[r2SCAN+rVV10] Hf3S5 (R-3m): mass per unit volume = 6.98 g cm⁻³, ΔE vs. competing phases = 131 meV per atom, cohesive energy = 6.10 eV atom⁻¹, density of states at the Fermi energy = 0.39 per eV per atom
[r2SCAN+rVV10] LaBiO2 (C2/m): mass per unit volume = 7.74 g cm⁻³, ΔE vs. competing phases = 50 meV per atom, cohesive energy = 5.70 eV atom⁻¹, density of states at the Fermi energy = 0.03 per eV per atom
[r2SCAN+U+rVV10] manganese dibromide (P-3): mass per unit volume = 4.49 g cm⁻³, ΔE vs. competing phases = 19 meV per atom; vs experiment: MnBr2 (P-3m1): density 4.385 g/cm³ (298 K, specific gravity 25/4 C)
[r2SCAN meta-GGA] NbOF (P-1): mass per unit volume = 4.71 g cm⁻³, ΔE vs. competing phases = 87 meV per atom, cohesive energy = 6.15 eV atom⁻¹, density of states at the Fermi energy = 0.20 per eV per atom